DFT results

tantalum oxide dichloride in P6/mmm, no. 191 / r2SCAN meta-GGA / net spin moment 0.00 μB per atom
KBaFe₂O₆ in P4/mmm, no. 123 / r2SCAN meta-GGA / net spin moment 0.78 μB per atom
wurtzite LiF in P63mc / r2SCAN meta-GGA / net spin moment 0.00 μB per atom
ThHfBr8 in C2 / r2SCAN+rVV10 / net spin moment 0.00 μB per atom
Ni₂MnO₆ in P3̄1m, no. 162 / r2SCAN+rVV10 (remark: the magnetic order is undecided) / net spin moment 0.33 μB per atom
Li₂PtGa in F4̄3m, no. 216 / GGA-PBE / net spin moment 0.00 μB per atom
KTcF₆ in R3̄, no. 148 / r2SCAN meta-GGA / net spin moment 0.25 μB per atom
Cs4FeSbCl12 in P4/mmm / r2SCAN+U+rVV10 / net spin moment 0.00 μB per atom
CrPu₂VO₆ in P2₁/c, no. 14 / PBE+U / net spin moment 0.90 μB per atom
ZrMn₆Ga₆ in Amm2, no. 38 / r2SCAN meta-GGA / net spin moment 0.00 μB per atom
CoI₆ in P4₂/n, no. 86 / r2SCAN+U / net spin moment 0.00 μB per atom
CoFeS2 in I-42d / r2SCAN meta-GGA / net spin moment 0.00 μB per atom
MgHfNi₂P₂ in P2₁/m, no. 11 / r2SCAN meta-GGA / net spin moment 0.00 μB per atom
strontium bromate in Fdd2, no. 43 / r2SCAN meta-GGA / net spin moment 0.00 μB per atom
AgAl₃Te₅ in C222₁, no. 20 / r2SCAN meta-GGA / net spin moment 0.00 μB per atom
SrCo2ThO6 in P1 / r2SCANh / net spin moment 0.00 μB per atom
MgIn₂Po₄ in I4̄, no. 82 / r2SCAN+rVV10 / net spin moment 0.00 μB per atom
PdSeS in P2₁/c, no. 14 / r2SCAN+rVV10 / net spin moment 0.00 μB per atom
RuIrF₈ in C2, no. 5 / r2SCAN+rVV10 / net spin moment 0.30 μB per atom
ScCoRhGa₄ in P4/mmm, no. 123 / r2SCAN meta-GGA / net spin moment 0.00 μB per atom
RbLaHf2O6 in Pmc21 / r2SCAN+rVV10 / net spin moment 0.00 μB per atom
YAlH₆ in R3̄m, no. 166 / r2SCAN meta-GGA / net spin moment 0.00 μB per atom
WNi₂Ir in I4/mmm, no. 139 / r2SCAN meta-GGA / net spin moment 0.00 μB per atom
K₂Li₃InTe₄ in Pmc2₁, no. 26 / HSEsol / net spin moment 0.00 μB per atom
Cs3LiSn4 in Cmc21 / r2SCAN meta-GGA / net spin moment 0.00 μB per atom
Sr2CrO4 in Fd-3m / r2SCAN+U / net spin moment 0.29 μB per atom
ScAuAl in P6̄2c, no. 190 / r2SCAN meta-GGA / net spin moment 0.00 μB per atom
MnSiF6 in Fm-3m / r2SCAN meta-GGA / net spin moment 0.00 μB per atom
LiSi2N3 in Cmc21 / GGA-PBE / net spin moment 0.00 μB per atom
Ce₄AuN₄Br₃ in Amm2, no. 38 / r2SCAN meta-GGA / net spin moment 0.00 μB per atom
NaFe₄Sb₁₂ skutterudite / GGA-PBE / net spin moment 0.18 μB per atom
CsYMgTe₂S in Cmcm, no. 63 / r2SCAN+rVV10 / net spin moment 0.00 μB per atom